Calculated properties

Calculations on C on Al's site next to Y on Al's site in α-Al2O3 (R-3c) (charge +2, spin 1/2, about C1 symmetry, nucleus: Al with 5 O at 1.80 to 1.95 Å, 1.85 Å from the atom with the most spin) with HSE06 hybrid DFT yield a ²⁷Al quadrupolar coupling constant of 6.13 MHz, a ηQ of 0.49, a spin density integrated over the atom's Voronoi cell of -0.003 electrons, a PAW-sphere s spin population of the atom of -0.002 electrons and a Np↑ − Np↓ in the atom's PAW sphere of -0.004 electrons.

Calculations on Hf replacing Al complexed with an Al vacancy in 2H-AlN (charge -1, spin 1/2, about C1 symmetry, nucleus: Al with 4 N at 1.87 to 1.89 Å, 1.87 Å from the atom with the most spin) with HSE06 hybrid DFT (remark: the sign means little, as η is near 1) yield a ²⁷Al quadrupolar coupling constant of 3.25 MHz and a ηQ of 0.99.